{"compound": "H at the Σ9 (221)[1-10] symmetric tilt grain boundary in bcc Mo", "system": "interstitial, 3.36 solute atoms per nm²", "method": "r²SCAN", "shortest H-Mo distance [Å]": 1.92, "Bader charge of the H solute [e]": -0.49, "expansion normal to the boundary, relative to the clean one [Å]": 0.07}
{"compound": "MoC", "space_group": "P-6m2, hexagonal", "system": "H at a vacancy trap on the C sublattice, H coordinated by 6 Mo and 8 C", "method": "r²SCAN", "shortest H-Mo distance [Å]": 2.23, "shortest H-C distance [Å]": 2.81, "distance of H from the nearest ideal C site (a vacated one) [Å]": 0.00}
{"compound": "Mo3Si", "space_group": "Pm-3n, cubic", "system": "interstitial hydrogen atom, additional low-energy H_i geometry, neighbors Mo ×3 and Si ×1, nearest perfect-crystal Si site 1.75 Å away", "method": "r²SCAN", "shortest H-Mo distance [Å]": 1.82, "shortest H-Si distance [Å]": 1.87}